| Crystal | System | Method | Remark | Result |
|---|---|---|---|---|
| ZnEt2 adsorbed on GaN(0001), with OH on three in four of the top Ga atoms and H2O on the rest | associative (non-dissociative) adsorption at 0.95 nm⁻² | rev-vdW-DF2//r²SCAN+rVV10 | not checked against measurements; the slab has an unscreened polarization field; the surface is metastable, as it has a lower form | adsorption energy (negative if bound) -0.28 eV |
| amorphous oxide with a metal composition of In:Ga:Zn = 2:1:1 | O atom (bonded to 3 In; to 4 In without the defect; 2.91 Å from the defect) at an O vacancy (charge +2; the missing O was bonded to 2 In and 1 Ga; nearest metals In at 2.3 Å, Ga at 2.4 Å, In at 2.4 Å, In at 2.7 Å and Ga at 3.5 Å) | DFT-r2SCAN | not checked against measurements; a learned potential made the glass; includes a lasting rearrangement of the glass; without the cell's charged background, about 0.2 eV higher per unit of positive charge; with the core hole its sign may differ | O 1s BE shift (initial state only) vs. mean O BE of the defect-free film 0.17 eV; change in the atom's initial-state O 1s binding energy on introducing the defect -0.25 eV |
| gas-phase dissociative electron attachment e⁻ + In(NMe2) → In + NMe2⁻ | - | CCSD(T)//ωB97X-D3(BJ) | not checked against measurements | 0 K thermochemical threshold energy 2.02 eV |
| bare (010) surface of NiSi (space group Pnma, b < a and b < c) | surface Si atom (bonded to 4 Ni and Si, and to O of the adsorbate; 0.1 Å above the adsorbate-free surface's top heavy atom) beside intact adsorbed SOCl2, surface coverage 0.89 nm⁻² | RPBE ΔSCF on r²SCAN+rVV10 geometries | its lab check passed, but had no case like this; the thin slab distorts; the surface is metastable, as it has a lower form; at best metastable, as a reacted form is lower | Si 2p3/2 binding energy (referenced to the Fermi level, calibrated to one measured line) 100.06 eV; Si 2p3/2 binding energy shift relative to the substrate peak 0.39 eV |
| Si(100)-(2×1), with one H on each dimer atom | etch step (*Si)2(*SiH)SiF + HF(g) → (*Si)(*SiH)SiF2 + *SiH (HF breaking the Si-Si back bond), 1.18 nm² cell | transition-state theory on ωB97M-V//r²SCAN+rVV10 with a CCSD(T) cluster correction | r2SCAN+rVV10 missed its lab check on barriers | log10 r (r in s⁻¹ per free site) from the gas phase at 1 Torr, 25 °C -22.1; log10 r (r in s⁻¹ per free site) from the gas phase at 1 Torr, 250 °C -11.3; log10 r (r in s⁻¹ per free site) from the gas phase at 1 Torr, 600 °C -5.4; log10 k (k in s⁻¹) at 25 °C, starting from the adsorbed state -17.7; log10 k (k in s⁻¹) at 250 °C, starting from the adsorbed state -4.8; log10 k (k in s⁻¹) at 600 °C, starting from the adsorbed state 2.1 |
| amorphous oxide with a metal composition of In:Ga:Zn = 1:1:2 | Ga atom (bonded to 4 O; 3.57 Å from the defect) at an O vacancy holding one H (charge -1; as H on metal; the missing O was bonded to 2 Ga and 1 Zn; nearest metals In at 1.8 Å, Zn at 2.1 Å, Ga at 2.7 Å, In at 3.0 Å and Ga at 3.1 Å) | DFT-r2SCAN | such values missed their lab check; a learned potential made the glass; it may ionize in a larger cell; metals trap two of the electrons, and in HSE06 such forms are almost never as stable as charge +1 | ⁷¹Ga QCC (C_Q) 20.6 MHz; electric field gradient asymmetry parameter 0.34 |
| O-atom loss on electron ionization of gaseous IrO2Cl2 (products: IrOCl2⁺ + O + 2 e⁻) | - | ωB97M-V//ωB97X-D3(BJ) | not checked against measurements | 0 K thermochemical threshold energy 12.71 eV |
| gas-phase ion-pair formation e⁻ + GaMeCl → GaCl⁻ + CH3⁺ + e⁻ | - | ωB97M-V//ωB97X-D3(BJ) | not checked against measurements | 0 K thermochemical threshold energy 10.38 eV |